Computed values

- monoclinic Sn3Si2 (Cm, No. 8), neutral Sn-site vacancy (site 1 of 6), cell size N_atoms = 30: r2SCAN D(E) averaged from about 0.4 eV below to about 0.4 eV above E_F 0.223 states/eV per atom
- trigonal NiCo2HfSi5 (P3m1, No. 156), Ga incorporated on the Si sublattice (site 5 of 5), 1/20 substitution: r2SCAN D(E) averaged from about 0.4 eV below to about 0.4 eV above E_F 0.376 states/eV per atom
- trigonal Ti2TaC3 (P-3m1, No. 164), N incorporated on the C sublattice (next to 3 Ta and 3 Ti), 1/12 substitution: HISS D(E) averaged from about 0.4 eV below to about 0.4 eV above E_F 0.187 states/eV per atom
- Ag12Zn3Sn (P4/mmm): r2SCAN D(E) averaged from about 0.4 eV below to about 0.4 eV above E_F 0.272 states/eV per atom
- Sc3HfZr2Ru3Ir3 (Imm2): r2SCAN D(E) averaged from about 0.4 eV below to about 0.4 eV above E_F 0.300 states/eV per atom, Hill shear modulus 91.43 GPa, Young's modulus (Voigt–Reuss–Hill average) 236.3 GPa, ΔH_mix relative to ScZrRuIr (F-43m) and ScHfRuIr (F-43m) 0.647 meV per atom, Voigt-Reuss-Hill Poisson ratio ν_VRH 0.292, longitudinal wave speed c_L in a polycrystal 5.260 km/s
- orthorhombic IrTa (Pmma, No. 51), Pt incorporated on the Ta sublattice (site 2 of 2), 1/12 substitution: PBEsol D(E) averaged from about 0.4 eV below to about 0.4 eV above E_F 0.690 states/eV per atom
- hexagonal BiZr2As (P63/mmc, No. 194), In incorporated on the Bi sublattice, 1/8 substitution: PBEsol D(E) averaged from about 0.4 eV below to about 0.4 eV above E_F 0.445 states/eV per atom
- trigonal Zn2EuSb2 (P-3m1, No. 164), Cu incorporated on the Zn sublattice, (0001) biaxial strain ε_∥ = -2% (ordered-cell indexing), 1 of 12 sublattice sites: HISS D(E) averaged from about 0.4 eV below to about 0.4 eV above E_F 0.127 states/eV per atom, near-E_F spin polarization 23.52 %, net spin magnetization integrated over the cell 41.53 μB, maximum spin magnetic moment on a single atom 6.921 μB